Computed values

Formula & Space group & Method & Remark & Mixing energy relative to GaInO$_3$ and GaScO$_3$ in the R$\bar{3}$ structure [meV per atom] \\
\hline
Ga2ScInO6 & R3 & r2SCAN0 & doubtful: it includes the strain energy of another functional's geometry & 2.067 \\